{"formula": "N added to a regular Si-Si bond near the interface of SiO2 on Si-strained Si0.5Ge0.5(001)", "case": "Si0.5Ge0.5 side of interface 1, d = 1.6 Å", "xc": "r2SCAN", "remark": "one site in one model; shallow levels aren't counted; the defect moves or rebonds away from this site; its rebonding leaves an atom further out short of a bond", "stable defect charge at EF − EV = 0, with EV that of Si0.5Ge0.5 [e]": 1, "q (EF at Si0.5Ge0.5 CBM) [e]": -1}
{"formula": "bare α-Al2O3(0001)", "case": "reaction AlCl3(N2H4)* + 3 H* (on O) → Al vacancy holding 3 H + AlCl3(N2H4)(g) at a top Al atom (originally bonded to 3 O), 1.37 nm² cell", "xc": "r2SCAN+rVV10", "remark": "not checked against measurements; a state may be metastable", "etch product desorption energy [eV]": 2.87}
{"formula": "oxygen vacancy (V_O) close to the interface of ZnO(11-20) with amorphous Al2O3", "case": "ZnO side of interface 1, d = 0.5 Å", "xc": "TASK", "remark": "one site in one model; a metastable level in HSE06; the same calculation in HSE06 missed its lab check", "+2/+1 trap level above the ZnO valence band edge [eV]": 1.45, "+1/0 trap level above the ZnO valence band edge [eV]": 0.94}
{"formula": "acetylacetonate deligation of adsorbed Al(acac)(CH3) to Al(CH3)* + acac* on the Ru(10-11) surface", "case": "acac: acetylacetonate", "xc": "harmonic transition-state theory on r2SCAN+rVV10//rev-vdW-DF2", "remark": "the same calculation in rev-vdW-DF2 missed its lab check on barriers; the barrier may be too low, as DFT didn't follow the whole path", "base-10 logarithm of the forward reaction rate constant in s⁻¹ at 200 °C": 1.7, "base-10 logarithm of the forward reaction rate constant in s⁻¹ at 300 °C": 3.8, "base-10 logarithm of the forward reaction rate constant in s⁻¹ at 400 °C": 5.3, "log10 of the reverse rate constant in s⁻¹ at 300 °C, per site at unit coverages": 5.0}
{"formula": "Si3H8* + F* ⟶ SiH3SiH2SiH2* + HF* over the Si-terminated tetragonal-phase MoSi2(112) slab precovered with 14.5 F atoms per nm²", "case": "slab cell with a surface area of 1.24 nm²", "xc": "optB88-vdW//rev-vdW-DF2", "remark": "the same calculation in rev-vdW-DF2 missed its lab check on clean surfaces' barriers; the surface itself rearranges; the layer rearranges into a lower form than its reference; the layer has a lower arrangement that the search missed; the barrier may be far too high, as the path may not begin at the reactant's lowest pose; the layer rearranges into a higher form than its reference, and a lower one may exist; may include a further rebuilding of the surface", "E_act vs. separately adsorbed reactants [eV]": 3.37}
{"formula": "HfO2(-111) (monoclinic, clean surface)", "case": "band of the symmetric N-C stretch of CH3 bonded to N (mixed with the Si-O stretch of O bonded to two Hf and Si; the higher in wavenumber of 2 such; one mode per cell) at the reacting site after the step SiMe2(NMe2)2 → SiMe2(NMe2)* + NMe2*, 1.3 nm² per periodic cell", "xc": "r2SCAN+rVV10", "remark": "the product may have lower forms", "⟨d⟩ of the stretching bonds [Å]": 1.449, "longitudinal Cartesian force constant between the bonded atoms [eV/Å²]": 19.7, "portion of the band attributable to the stated motion [%]": 58}
{"formula": "amorphous mixed oxide of indium, gallium and zinc in the atomic proportions 10:1:1", "case": "O atom (bonded to 4 In; 3.98 Å from the defect) at interstitial H (charge -1; as H on metal; nearest metals Zn at 1.8 Å, In at 1.9 Å, In at 2.9 Å, In at 3.3 Å and In at 3.4 Å)", "xc": "HSE06 on r2SCAN geometries", "remark": "such values missed their lab check; a learned potential made the glass; the structure isn't a minimum in HSE06; usually not the lowest form at this charge; the sign means little, as η is near 1", "C_Q(¹⁷O) [MHz]": 1.69}
{"formula": "interstitial H near the interface of pseudomorphic In0.5Ga0.5P on GaAs(001)", "case": "4.2 Å into the GaAs from interface 1, bonded to 1 As + 1 Ga at charge +1, bonded to 1 Ga at charge -1", "xc": "HSE06", "remark": "one site in one model", "spin-only total magnetic moment of the supercell, charge state 0 [Bohr magnetons]": 1, "shortest bond length of the H atom, to Ga, charge state 0 [Å]": 1.673, "IAO partial charge on H (charge state 0) [e]": -0.07, "largest Hirshfeld atomic magnetic moment, on As, in charge state 0 [Bohr magnetons]": 0.33}
{"formula": "hafnium zirconate", "sg": "Pc", "case": "complex of a F-on-O substitution and a F-on-O substitution (F(O)–F(O)), polar orthorhombic phase, Hf and Zr in alternate (001) planes, charge -1, spin 1/2, on the O site with 1 Hf and 2 Zr at a mean 2.11 Å and the O site with 1 Hf and 2 Zr at a mean 2.11 Å, about C1 symmetry, nucleus: Hf with 7 O at 2.04 to 2.23 Å, 3.5 Å from the atom with the most spin", "xc": "HSE06", "remark": "hardly checked against measurements for such a metal; this charge is never the stable one; the isotropic part lacks core polarization", "smallest-magnitude principal value of the ¹⁷⁷Hf hyperfine tensor [MHz]": -5.65, "¹⁷⁷Hf principal hyperfine coupling constant (middle by magnitude) [MHz]": -12.1, "¹⁷⁷Hf principal hyperfine coupling constant (largest in magnitude) [MHz]": -13.2}
{"formula": "cubic Y2O3", "sg": "Ia-3", "case": "Ca on Y's site next to Ge on Y's site, charge +1, spin 1/2, on the Y site with 6 O at a mean 2.28 Å and the Y site with 6 O at a mean 2.28 Å, about C1 symmetry, nucleus: O with 1 Ge at 1.81 Å and 3 Y at 2.46 to 2.68 Å, 2.76 Å from the atom with the most spin", "xc": "DD-PBE0 on HSE06 geometries", "¹⁷O hyperfine coupling (Axx + Ayy + Azz)/3 [MHz]": -7.24, "¹⁷O anisotropic hfi parameter (A∥ − a)/2 [MHz]": -8.84, "¹⁷O CQ [MHz]": -6.44, "Voronoi spin population of the atom [electrons]": 0.047}
{"formula": "CF2 adsorbed on the clean Ag(111) surface", "case": "undissociated, 0.87 molecules/nm²", "xc": "r2SCAN+rVV10", "length of the shortest adsorbate-to-surface C-Ag bond [Å]": 2.25, "largest-magnitude change in C-F bond length on adsorption (signed) [Å]": 0.031}
{"formula": "wurtzite gallium mononitride", "case": "complex of a N vacancy defect and a P-on-N substitution (Vac(N)–P(N)), net spin moment: 1 μB for charge 0, 0 μB for charge -1", "xc": "DD-r2SCAN", "offset ΔQ of the potential energy curve minima for charge states 0 and -1 [amu^½ Å]": 2.65, "largest atomic displacement between the 0 and -1 charge states [Å]": 0.17}
{"formula": "bare WC(0001), ending in W", "case": "ordered monolayer of the amine C12H27N (R-NH2 → RNH2*, R = dodecyl), 5.47 molecules per nm², 2 per cell", "xc": "optB88-vdW on rev-vdW-DF2 geometries", "remark": "not checked against measurements; noisy by about 0.05 eV", "substrate work function before coating [eV]": 5.08}
{"formula": "the aqueous oxidation of the Ge-Ge bond of GeH(OH)2-GeH3 (a cluster model of germanium) by H2SO5", "case": "3 further explicit waters, etchant at 1 mol/L, its parts already together, multistep oxidation", "xc": "LC-ωPBE-D3(BJ)/SMD//B3LYP-D4", "remark": "this method missed its lab check; B3LYP-D4 and ωB97M-V disagree, so the saddle may be misplaced; ωB97M-V's barriers for Ge and SiGe are far above those from measured etch rates", "ΔG‡ at 25 °C (maximum rise in G from the reactants or any prior minimum) [kJ/mol]": 121.2, "log10 of the Eyring rate constant per bond (s⁻¹) at 25 °C and 1 M preassociated etchant": -8.4}
{"formula": "gaseous YEt2(OH)", "case": "name: diethyl(hydroxo)yttrium", "xc": "binary-encounter-Bethe (BEB) theory on Hartree-Fock orbitals with an ωB97M-V threshold", "remark": "not checked against measurements", "50 eV total electron ionisation (EI) cross-section [Å²]": 16.9, "70 eV total electron ionisation (EI) cross-section [Å²]": 17.9, "100 eV total electron ionisation (EI) cross-section [Å²]": 17.4, "200 eV total electron ionisation (EI) cross-section [Å²]": 13.8, "500 eV total electron ionisation (EI) cross-section [Å²]": 8.08, "1000 eV total electron ionisation (EI) cross-section [Å²]": 4.90}
{"formula": "Cu diffusion along the coincidence interface of Ru(0001) with two sheets of graphene", "case": "coincidence lattice of 13:16 surface meshes, azimuthal rotation 13.9°, graphene strained by -1% and -1%", "xc": "RPBE+D4", "remark": "the same calculation in r2SCAN missed its lab check; an idealized interface; its electronic state is unsure; its dispersion energy is unsure", "ΔE_sub of Cu relative to the most stable Cu state there [eV]": 0.00, "energy of the Cu–vacancy pair on the Ru lattice sites above the Cu ground-state configuration there [eV]": 1.42}
{"formula": "zirconium(III) nitride", "sg": "Fm-3m", "case": "under equibiaxial tensile strain in the (110) plane, relaxed along the normal", "xc": "r2SCAN", "remark": "past the first instability in r2SCAN", "ε⊥ at biaxial strain ε∥ = 22% [%]": -9.0, "ε⊥ at biaxial strain ε∥ = 24% [%]": -9.4, "ε⊥ at biaxial strain ε∥ = 26% [%]": -9.8, "ε⊥ at biaxial strain ε∥ = 28% [%]": -10.4, "ε⊥ at biaxial strain ε∥ = 30% [%]": -11.3}
{"formula": "Ru/o-ZrO2/Ru stack in short circuit ((111)-oriented Pca2_1 film, (0001)-oriented metal)", "case": "6 cation planes thick, hcp Ru strained to fit the film, abrupt single-domain model, polarization counted from cubic fluorite, polarized from bottom to top, with one O vacancy just under cation plane 6 from the bottom (by its place in the cubic fluorite), on a site that is threefold in the bulk, one per 46 Å², neutral cell", "xc": "LDA on r2SCAN+rVV10 geometries", "remark": "not checked against measurements", "uncorrected energy cost of creating a vacancy, taking O2 at 0 K as the reference state [eV]": 4.88}
{"formula": "C diffusing outward at the Ti(0001) surface", "case": "C_sub → C_ads at 1.9 atoms nm⁻², minimum-energy sites, subsurface site taken within the first 2.15 Å", "xc": "rev-vdW-DF2 + harmonic transition-state theory", "remark": "this method missed its lab check; magnetic, but relaxed without spin", "decimal logarithm of the rate constant k in reciprocal seconds at 200 °C": 4.1, "decimal logarithm of the rate constant k in reciprocal seconds at 300 °C": 5.7, "decimal logarithm of the rate constant k in reciprocal seconds at 400 °C": 6.8}
{"formula": "zircon-type hafnium(IV) silicate", "case": "Sb-on-Hf substitution (Sb(Hf)), net spin moment: 1 μB for charge -2, 0 μB for charge -3", "xc": "DD-r2SCAN + one-dimensional multiphonon theory with HSE06 coupling", "remark": "one charge is never the lowest (negative U); a lower electronic state was found; one vibration describes it poorly; the repulsion is overstated; such values missed their lab check badly, and real capture can be far faster", "electron-capture cross section of the -2 charge state at 300 K, direct multiphonon process [cm²]": 2.1e-24}
{"formula": "2H-aluminium nitride", "case": "complex of a Ga-on-Al substitution and a Ca-on-Al substitution (Ga(Al)–Ca(Al)), charge 0, spin 1/2, about C1 symmetry, nucleus: Ga with 4 N at 1.91 to 1.95 Å, part of the defect, 1.95 Å from the atom with the most spin", "xc": "HSE06", "remark": "the isotropic part lacks core polarization", "⁶⁹Ga A-tensor eigenvalue of least magnitude [MHz]": -93.4, "⁶⁹Ga A-tensor eigenvalue of intermediate magnitude [MHz]": -97.3, "gallium-69 hyperfine parameter along the principal axis of strongest coupling [MHz]": -98.5}
{"formula": "amorphous In-Zn oxide (In:Zn = 1:3)", "case": "Zn atom (bonded to 4 O; 3.59 Å from the defect) at interstitial H (charge +1; as a hydroxyl; nearest metals Zn at 2.3 Å, Zn at 2.4 Å, In at 2.6 Å, In at 2.8 Å and In at 2.9 Å)", "xc": "r2SCAN", "remark": "not checked against measurements; a learned potential made the glass; without the cell's charged background, about 0.2 eV higher per unit of positive charge; with the core hole its sign may differ", "Zn 1s binding energy shift without final-state effects, relative to the Zn average in the defect-free film [eV]": -0.11, "initial-state Zn 1s core-level binding energy shift relative to the same atom in the defect-free structure [eV]": 0.20}
{"formula": "gaseous MgCl(NEtMe)", "case": "name: chloro(ethylmethylamido)magnesium", "xc": "binary-encounter-Bethe (BEB) theory on Hartree-Fock orbitals with an ωB97M-V threshold", "remark": "not checked against measurements", "Maxwellian EII rate coefficient at kT_e = 2 eV [m³/s]": 6.6e-16, "Maxwellian EII rate coefficient at kT_e = 3 eV [m³/s]": 4.2e-15, "Maxwellian EII rate coefficient at kT_e = 5 eV [m³/s]": 2.4e-14, "Maxwellian EII rate coefficient at kT_e = 10 eV [m³/s]": 1.2e-13}
{"formula": "amorphous mixed oxide of indium, gallium and zinc in the atomic proportions 1:1:2", "case": "Zn atom (bonded to 4 O at 1.86 to 2.09 Å), undefected host, quenched structure no. 7", "xc": "r2SCAN", "remark": "such values missed their lab check; a learned potential made the glass", "electric quadrupole interaction constant C_Q(⁶⁷Zn) [MHz]": -29.3, "EFG tensor asymmetry": 0.57}